First-principles data

We ran SevenNet-0 (machine-learned potential) on a neutral germanium vacancy in GeAl2O4 (No. 40) (42 atoms per supercell, pure elements as reference) and found that its defect formation enthalpy ΔHf is 2.55 eV.

When a neutral selenium-on-tellurium antisite (site 1 of 3) in Pb4SeTe3 (No. 6) (32 atoms per supercell, pure elements as reference) is calculated with BLYP (remark: doubtful: it includes the strain energy of another functional's geometry), the defect formation enthalpy ΔHf is -0.44 eV.

When a neutral manganese vacancy in MnCr2V (No. 216) (32 atoms per supercell, pure elements as reference) is calculated with MS-B86bl (remark: doubtful: it includes the strain energy of another functional's geometry), the defect formation enthalpy ΔHf is 3.72 eV.

When a neutral nitrogen vacancy (next to 5 Hf and 1 Zr) in ZrHf3N2 (No. 12) (36 atoms per supercell, pure elements as reference) is calculated with PET-MAD-S 1.6 (machine-learned potential), the defect formation enthalpy ΔHf is 3.82 eV.

When a neutral antimony vacancy (next to 4 Ag and 2 Sn) in Sn4AgSb5 (No. 139) (50 atoms per supercell, pure elements as reference) is calculated with vdW-DF (remark: doubtful: it includes the strain energy of another functional's geometry), the defect formation enthalpy ΔHf is 0.02 eV.

We ran DFT-r2SCAN on a neutral hafnium-on-manganese antisite in GaMn3Hf2 (No. 166) (24 atoms per supercell, pure elements as reference) and found that its defect formation enthalpy ΔHf is 0.81 eV.

When a neutral manganese vacancy in CoMnB2 (No. 26) (32 atoms per supercell, pure elements as reference) is calculated with DFT-HSE06 (remark: doubtful: it includes the strain energy of another functional's geometry), the defect formation enthalpy ΔHf is 0.79 eV.

When a neutral tungsten-on-rhodium antisite (site 1 of 2) in Rh6WMg (No. 123) (32 atoms per supercell, pure elements as reference) is calculated with DFT-r2SCAN, the defect formation enthalpy ΔHf is 0.72 eV.

When a neutral silver vacancy in AgPd3Ca2 (No. 166) (24 atoms per supercell, pure elements as reference) is calculated with DFT-r2SCAN, the defect formation enthalpy ΔHf is 1.40 eV.

When a neutral gallium vacancy (site 4 of 6) in Ga6InAs3Sb4 (No. 44) (28 atoms per supercell, pure elements as reference) is calculated with DFT-HSE06 (remark: doubtful: it includes the strain energy of another functional's geometry), the defect formation enthalpy ΔHf is 3.95 eV.

We ran OFR2 on a neutral antimony interstitial in Sb4Se3 (No. 166) (antimony-rich, 28 atoms/cell) (remark: doubtful: it includes the strain energy of another functional's geometry) and found that its defect formation enthalpy ΔHf is 2.01 eV.

When a neutral zinc-on-nickel antisite in Zn3Ni2PtZr3 (No. 157) (27 atoms per supercell, pure elements as reference) is calculated with SOGGA (remark: doubtful: it includes the strain energy of another functional's geometry), the defect formation enthalpy ΔHf is 0.35 eV.